{"compound": "non-crystalline InGaZnO₄ formed by cooling at 270 kelvin per picosecond", "system": "O atom (bonded to 1 In, 1 Ga and 1 Zn at 1.88 to 2.11 Å), defect-free, quenched sample 7", "method": "r2SCAN with semicore states", "remark": "such values missed their lab check; a learned potential made the glass", "quadrupole coupling C_Q of ¹⁷O [MHz]": 5.73}